Computed values

compound & space group & case & method & remark & result \\
\hline
Zr4S5SeTe2 & Pm & sheet, 1 layer & DFT (LDA) & - & D(E) averaged from about 0.2 eV below to about 0.2 eV above E$_{F}$ 0.172 states/eV per atom \\
In3Al3As4Sb2 & Cm & neutral Sb vacancy (next to 4 Al), 36-atom cell, from the pure elements & rev-vdW-DF2 & doubtful & defect formation energy 2.97 eV \\
Fe3Al4 & I4/mmm & (100) surface, 7.4 Å film & DFT-r2SCAN & doubtful & electron work function 3.94 eV \\
ZrTiSn(100) & I4/mmm & 4.0 Å thin film & DFT-HSE06 & doubtful & electron work function 3.78 eV \\
WTi3O8 & C2/m & neutral Ti vacancy (site 2 of 2), 36-atom cell, from the pure elements & DFT-r2SCAN & doubtful & defect formation energy 4.12 eV \\
CuCd2GaTe4 & I-42m & - & DFT-HSE06 & - & harmonic mean of the directional hole effective masses 0.222 m0 \\
Ta$_{11}$Nb & Cmmm & - & DFT-PBEsol & - & K$_{0}$ 205 GPa \\
Ta$_{3}$Nb$_{4}$N$_{7}$ & P3m1 & substitutional Bi on the Ta site (site 3 of 3), 16.7% Bi doping & vdW-DF2 & doubtful & total magnetic moment per cell 0.148 μB; maximum site-projected spin moment 0.034 μB \\
SrCaNI & P63mc & S substituting for I, 1 in 8 & DFT-r2SCAN & - & a-axis lattice constant 3.906 angstrom; cell length c 14.71 angstrom; average nearest-neighbor distance at the 6-coordinate dopant site 3.087 angstrom; relative variation of the volume per atom -2.139 % \\
K$_{2}$SCl$_{4}$Br$_{2}$(101) & I4/m & 11.3 Å thin film & DFT-PBEsol & - & electron affinity 4.37 eV \\
1T-VSe$_{2}$ & P$\bar{3}$m1 & - & HSEsol & - & net spin moment 0.37 Bohr magnetons per atom \\
InGaSSe & Cm & sheet, 1 layer & HSE06@PBE & - & electron affinity 3.35 eV \\
SiSb$_{2}$Te$_{4}$ & R$\bar{3}$m & - & DFT-HSE06 & doubtful: it includes the strain energy of another functional's geometry & enthalpy of formation -0.01 eV per atom \\
Ag$_{2}$Ga$_{2}$SSe$_{3}$ & P1 & - & DFT-r2SCAN & - & a-axis lattice constant 6.961 angstrom; cell parameter along the b axis 7.204 angstrom; cell length c 8.076 angstrom; calculated density 5.433 g/cm^3; mean nearest-neighbour distance 2.390 angstrom; average distance between S and its 4 nearest neighbours 2.446 angstrom \\
Y$_{2}$ScInN$_{4}$ & R3m & substitutional Si on the In site, sublattice concentration 1/4 & DFT-r2SCAN & - & ΔE$_{sub}$ 0.17 eV \\
Cu$_{2}$HgSiSTe$_{3}$ & Cm & - & DFT-HSE06 & - & computed largest energy gap near the Fermi level 0.896 eV; computed HOMO-LUMO energy gap ΔE$_{HL}$ 0.896 eV \\
Pd4Ag3Ga & I4/mmm & (100) surface, 8.3 Å film & DFT-HSE06 & - & electron work function 4.43 eV \\
Co$_{2}$AlSi$_{2}$ & P$\bar{3}$m1 & substitutional Ir on the Co site, sublattice concentration 1/18 & optB86b-vdW & - & D(E) averaged from about 0.4 eV below to about 0.4 eV above E$_{F}$ 0.328 states/eV per atom \\
NaAg$_{3}$Al$_{2}$B$_{2}$S$_{8}$ & C2 & - & EV93 & - & lowest photon energy hν with α ≥ 10 μm⁻¹ 3.450 eV; reflectivity at 589 nm 19.50 %; n(589 nm) 2.582; imaginary part of the refractive index at 589 nm 0.000; n(193 nm) 2.365; imaginary part of the refractive index at 193 nm 1.480 \\
Pt$_{3}$TeSe$_{4}$S & Cm & - & PET-OMat-S (machine-learned potential) & doubtful: it includes the strain energy of another functional's geometry & mixing enthalpy with respect to Cm Pt$_{3}$TeS$_{5}$ and Cm Pt$_{3}$TeSe$_{5}$ 5.146 meV atom⁻¹ \\
IrGe$_{4}$ & P3$_{1}$21 & substitutional In on the Ge site (site 2 of 3), sublattice concentration 1/24 & DFT-HSE06 & - & ΔE$_{sub}$ 0.43 eV \\
delafossite AgInO$_{2}$ & - & substitutional Te on the In site, sublattice concentration 1/7 & SCAN+rVV10 & doubtful: it includes the strain energy of another functional's geometry & ΔE$_{sub}$ 3.70 eV \\
Zr$_{4}$Si$_{5}$Ge$_{3}$ & Cm & - & DFT-PBEsol & - & aggregate compressional wave velocity V$_{P}$ 6.546 km s⁻¹; polycrystalline transverse sound velocity 3.976 km s⁻¹; Debye temperature from elastic constants 510.3 K \\
GdSeO$_{3}$Cl & Pnma & substitutional N on the O site (2-fold site), sublattice concentration 1/12 & DFT-r2SCAN & - & ΔE$_{sub}$ 4.73 eV \\
Hf$_{2}$Pt$_{2}$InBi & I$\bar{4}$2d & neutral vacant Hf site, 24-atom supercell, elemental reference states & DFT-r2SCAN & - & defect formation energy 3.61 eV \\
MgZn$_{3}$Te$_{4}$ & Amm2 & substitutional Ag on the Zn site (site 2 of 2), sublattice concentration 1/12 & DFT-HSE06 & - & ΔE$_{sub}$ 1.69 eV \\
InAl$_{3}$P$_{3}$As & Pmm2 & neutral antisite P on the As sublattice, 64-atom simulation cell & DFT-r2SCAN & - & mean outward relaxation of the nearest neighbours around the defect -0.059 angstrom; maximum host-atom displacement Δr$_{max}$ 0.060 angstrom \\
Ba$_{3}$Mn$_{2}$WO$_{9}$ & P$\bar{3}$m1 & neutral vacant O site (next to 1 Mn and 1 W), 30-atom supercell, elemental reference states & DFT-PBEsol & - & defect formation energy 5.01 eV \\
Mg2Rh5NiB2 & P4/mbm & neutral Ni vacancy, 40-atom cell & DFT-PBEsol & doubtful & total magnetic moment per cell 2.686 μB \\
ZrBi & P213 & neutral Zr vacancy, 32-atom cell & DFT-PBEsol & - & D(E) averaged from about 0.4 eV below to about 0.4 eV above E$_{F}$ 0.589 states/eV per atom \\
PtPd$_{4}$Au$_{4}$ & I4/mmm & - & DFT-r2SCAN & - & calculated density 16.14 g/cm^3; mean nearest-neighbour distance 2.808 angstrom; a-axis lattice constant 8.551 angstrom; cell length c 3.965 angstrom; average distance between Au and its 12 nearest neighbours 2.847 angstrom \\
Ba10AsP5 & Amm2 & - & DFT-PBEsol & - & D(E) averaged from about 0.4 eV below to about 0.4 eV above E$_{F}$ 0.418 states/eV per atom \\